amorphous SiO2 surface bearing 4.1 OH groups per nm², reaction O-H* + MoCp2H2 → O-MoH2(C5H5)* + CpH (MoCp2H2 = bis(cyclopentadienyl)dihydridomolybdenum), A = 1.45 nm² per cell by ωB97M-V//r2SCAN+rVV10 (remark: r2SCAN+rVV10 missed its lab check on barriers; one patch of a glass that a learned potential made; the adsorbed and transition states count from slightly different forms of the surface; the reference surface relaxed to a lower form; the slab has a lower form) -> activation barrier (from the adsorbed state) 1.56 eV
clean Si(001)-2x1 with its in-plane lattice constant changed by −1.5%, reaction SiH4(g) → SiH3* + H* (dissociative adsorption) at the two atoms of one dimer (bare Si and bare Si), A = 2.29 nm² per surface cell by HSE06-D3(BJ)//r2SCAN+rVV10 (remark: r2SCAN+rVV10 missed its lab check on barriers) -> activation barrier (from the adsorbed state) 0.30 eV, transition-state energy (relative to the separated reactants) -0.21 eV, reverse barrier 2.09 eV